DFT results

Formula & Theory & Remark & Result \\
\hline
HfSe2 on PtSeTe & HSE06 with r2SCAN's spin-orbit shift & unreliable, as it has next to no gap & calculated energy gap of PtSeTe 1.13 eV; calculated energy gap of HfSe2 1.13 eV \\
MoSTe on HfS2 & HSE06 with r2SCAN's spin-orbit shift & unreliable, as it has next to no gap & calculated energy gap of HfS2 2.01 eV; calculated energy gap of MoSTe 1.49 eV \\
SnS2 on MoTe2 & HSE06 with r2SCAN's spin-orbit shift & unreliable, as it has next to no gap & calculated energy gap of MoTe2 1.37 eV; calculated energy gap of SnS2 2.46 eV \\
CdCl2/Sb2Te3 heterobilayer & HSE06 with r2SCAN's spin-orbit shift & - & calculated energy gap of Sb2Te3 0.718 eV; calculated energy gap of CdCl2 5.39 eV \\
PtS2/ZrNCl heterobilayer & HSE06 with r2SCAN's spin-orbit shift & - & calculated energy gap of ZrNCl 2.88 eV; calculated energy gap of PtS2 2.62 eV \\
W0.5Mo0.5S2/HfSe2 heterobilayer & HSE06 with r2SCAN's spin-orbit shift & - & calculated energy gap of HfSe2 1.13 eV; calculated energy gap of W0.5Mo0.5S2 2.05 eV \\
PtS2/HfS2 heterobilayer & HSE06 with r2SCAN's spin-orbit shift & - & calculated energy gap of HfS2 2.01 eV; calculated energy gap of PtS2 2.62 eV \\
YOI on WTeS & HSE06 with r2SCAN's spin-orbit shift & - & calculated energy gap of WTeS 1.65 eV; calculated energy gap of YOI 4.44 eV \\